Calculated properties

With HSE06, we obtain for a neutral Ru monovacancy in BaRuIn₃ in Pm3̄m (40-atom cell, from the pure elements) (remark: doubtful: it includes the strain energy of another functional's geometry) a defect formation enthalpy ΔH_f of 0.65 eV. Calculations on Mg8SiSn3 in Pm-3m with PET-OMat-S (machine-learned potential) yield a lowest zone-center optical phonon frequency (negative if imaginary) of 71.28 cm-1. With r²SCAN, we obtain for the (112̄0) face of Ti₃Cu₄Al₂ in P3̄m1 (6.4 Å film) a net spin moment of 0.32 μB per atom. Calculations on a neutral Na monovacancy (site 2 of 2) in sodium yttrium oxide in C2/c (32-atom cell) with LDA yield a total magnetic moment per cell of 0.999 Bohr magnetons and a maximum atom-resolved spin moment of 0.184 Bohr magnetons. With vdW-DF-cx, we obtain for the (1 0 0) face of MgLaRhSi₂ in I4̄m2 (6.2 Å film) a work function of 3.31 eV. With r²SCAN, we obtain for the (101̄1) face of ilmenite-type sodium manganese trichloride (16.2 Å film) an EA of 2.71 eV. Calculations on ordered AgAl₀.₅Ga₀.₅ClBr₃ in P1 with r²SCAN yield an atomic volume of 31.9 Å3/atom. With BLYP, we obtain for Zn substituting for Ga (4-fold site) in Sr2Pt4Ga3Bi in C222 (1 in 9) (remark: doubtful: it includes the strain energy of another functional's geometry) an energy of substitution of -0.12 eV. Calculations on the neutral Sb self-interstitial in Sc₄C₂SbP in P6̄m2 (32-atom cell) with r2SCAN+SOC yield an electronic DOS in a window of about ±0.4 eV centered on the Fermi energy of 0.200 states/eV per atom. Calculations on a neutral B interstitial in ZrCu₃ in C2/m (36-atom cell, Cu-rich) with r2SCAN+D3(BJ)-ATM yield a defect formation enthalpy ΔH_f of 0.61 eV. With PBEsol, we obtain for the (101̄0) face of Fe₂Co in P3̄m1 (10.3 Å film) a net spin moment of 2.33 μB per atom. Calculations on Pt₅Ge in C2/m with HSE06 yield an electronic DOS in a window of about ±0.4 eV centered on the Fermi energy of 0.529 states/eV per atom. With r2SCAN+SOC, we obtain for the (1 0 0) face of ordered Ge₀.₅Si₀.₅C in Ama2 (5.3 Å film) (remark: doubtful: it includes the strain energy of another functional's geometry) a surface energy γ of 0.46 J m⁻². Calculations on stannite copper cadmium germanium selenide with r²SCAN yield an E_form of -0.42 eV per atom. Calculations on substitutional Ru on the Mn site in Ba₂CaMnO₆ in Fm3̄m (1 in 4) with r²SCAN yield an electronic DOS in a window of about ±0.4 eV centered on the Fermi energy of 0.698 states/eV per atom, a degree of spin polarisation around E_F of 66.04 %, a total magnetic moment per cell of 5.003 Bohr magnetons and a maximum atom-resolved spin moment of 2.295 Bohr magnetons. Calculations on substitutional Pb on the Al site in Sr₂CaPt₇Al₂ in R3̄m (12.5% Pb) with r²SCAN yield an a of 5.608 Å, a unit-cell parameter c of 25.38 Å, a ⟨d_NN⟩ (dopant site, 6-fold coordination) of 2.678 Å and a ΔV/V (per-atom volumes) of 1.471 %. Calculations on a neutral F vacancy in FeVP2O8F2 in P-1 (28-atom cell) with DD-r2SCANH (remark: doubtful) yield a computed largest eigenvalue gap in the neighborhood of the Fermi level of 2.248 eV. With HSE06, we obtain for a neutral In-on-S antisite in Sc₃InS in Pm3̄m (40-atom cell) an electronic DOS in a window of about ±0.4 eV centered on the Fermi energy of 0.405 states/eV per atom. With PET-OMAD-S (machine-learned potential), we obtain for YSc₅C₂ in C2/m an isotropic shear modulus μ (Hill approximation) of 41.41 GPa, a Hill Young's modulus E_H of 102.8 GPa, a highest Γ-point phonon frequency of the simulation cell of 515.3 cm-1, a ΔE_mix vs. Immm Y₃C and Immm Sc₃C of 21.92 meV per atom, a ν_H of 0.241 and a longitudinal acoustic velocity (polycrystalline average) of 5.847 km s⁻¹. With PBEsol, we obtain for Ni₅S₇O in Cm an E_form of -0.40 eV per atom. With HSE06, we obtain for the (1 1 0) face of Sc₄RuPd₃ in P4/mmm (9.1 Å film) a computed energy gap of 0.00 eV. With vdW-DF3-opt2, we obtain for substitutional Ge on the In site in ordered In₀.₅Al₀.₅P in I4̄2d (1 in 8) an energy of substitution of 1.12 eV. Calculations on the (1 0 0) face of Pu₂Ni₂Sn in P4/mbm (3.5 Å film) with optPBE-vdW (remark: not the ground state) yield a work function of 3.10 eV. With LDA, we obtain for the (0 0 1) face of TiNb₂Mo₆ in P1̄ (15.1 Å film) (remark: doubtful: it includes the strain energy of another functional's geometry) a surface energy γ of 3.36 J m⁻².